First-principles data

When Fe substituting for Co (FeCo) in cubic Co$_{2}$Hf (space group Fd$\bar{3}$m) (1 in 16) is calculated with SevenNet-l3i5 (machine-learned potential), the substitutional energy is 0.01 eV.
When the (0001) surface of ilmenite TiNiO$_{3}$ (space group R$\bar{3}$) (4.6 Å film) is calculated with PBEsol+U, the ionization potential (IP) is 2.62 eV.
When monoclinic ordered InTe$_{0.5}$Se$_{0.25}$S$_{0.25}$ (space group Pm) is calculated with PET-MAD-S 1.6+D3(BJ) (machine-learned potential), the B$_{0}$ is 28 GPa.
We ran PBEsol on a film with its surfaces parallel to the (110) planes of InTe (about 11 Å thick, with Ge for the outermost In) and found that its vacuum work function is 4.46 eV.
We ran HSE06 on alpha-MgH$_{2}$ and found that its computed energy gap is 4.76 eV.
We ran optB88-vdW on orthorhombic MoReP$_{2}$I$_{2}$ (space group Pmc2$_{1}$) and found that its DOS within ~0.4 eV of E$_{F}$ is 0.606 states/eV per atom.
When NbNiSi (space group F-43m) is calculated with PET-OMat-S (machine-learned potential), the average volume per atom is 15.2 Å³ per atom.
When the (010) surface of monoclinic SnInAg$_{2}$ (space group P2$_{1}$/m) (9.8 Å film) is calculated with PET-OMat-S (machine-learned potential), the surface energy γ is 0.37 J m⁻².